r2SCAN predicts that BaCaSe2O6 [R-3] has a formation enthalpy of -1.99 eV per atom. revTPSS predicts that B5Bi2As2Sb [R3m] has a formation enthalpy of 0.51 eV per atom. r²SCAN+D3(BJ)-ATM gives monoclinic Mg3BeTe2S2 [Cm, #8] (remark: doubtful: it includes the strain energy of another functional's geometry) a formation enthalpy of -1.13 eV per atom. r²SCAN+rVV10 predicts that tetragonal MoFe5Ge2 [P-4m2, #115] (remark: doubtful: it includes the strain energy of another functional's geometry) has a formation enthalpy of 0.04 eV per atom. PBEsol predicts that orthorhombic Ti2HfGeO8 [Cmm2, #35] has a formation enthalpy of -2.83 eV per atom. PBEsol predicts that Nb2IrZn [P4/mmm] has a formation enthalpy of -0.29 eV per atom. PBEsol predicts that tetragonal PtMo2W [P4/mmm, #123] has a formation enthalpy of -0.08 eV per atom. HSE06 predicts that orthorhombic Al3NbTi2 [Cmmm, #65] has a formation enthalpy of -0.45 eV per atom.